DFT results

According to LAK on r²SCAN geometries, an O atom (bonded to 2 In and 1 Ga; 3.34 Å from the defect) at an O vacancy holding one H (charge +1; as H on metal; the missing O was bonded to 3 In and 1 Ga; nearest metals In at 2.1 Å, In at 2.1 Å, Ga at 2.4 Å, In at 2.6 Å and In at 3.6 Å) in amorphous In-Ga-O with In:Ga = 3:1 (remark: such values missed their lab check; a learned potential made the glass) has a ¹⁷O quadrupole coupling constant (C_Q) of 4.42 MHz.
According to HSE06 ΔSCF on r²SCAN geometries, In on Ga's site next to interstitial Ga in wurtzite GaN [P63mc] (charge +1, atom: Ga with 3 N at 1.90 to 2.13 Å and 5 Ga at 2.24 to 2.64 Å, part of the defect) (remark: such values missed their lab check, which had only other elements) has a Ga 2p core-level shift relative to the perfect crystal of 0.46 eV.
At the r²SCAN + Kubo-Greenwood on PBEsol geometries level, randomly placed V vacancies in V3Si [Pm-3n] (6.2 per 100 lattice sites, or 8% of the V sites, begun with parallel moments, atoms at rest, averaged over directions) (remark: some moments ended antiparallel, which may not be the lowest order; this functional tends to overestimate metals' moments) shows a ρ0↑ (↑ = spin parallel to the starting moments) of 230 uOhm cm and a spin-down residual resistivity (spin antiparallel to the initial moments) of 230 uOhm cm.
According to harmonic transition-state theory on r²SCAN+rVV10//rev-vdW-DF2, the surface reaction HCOOH(ads) → COOH(ads) + H(ads) on Ir(211) precovered with 1.6 ethylcyclopentadienyl groups per nm² (slab cell with a surface area of 1.82 nm²) (remark: the same calculation in rev-vdW-DF2 missed its lab check on clean surfaces' barriers; any barrier to entering the layer is left out) has a log10 of the unblocked reaction probability per gas-surface encounter at 300 °C (no blocking by the layer) of 0.0.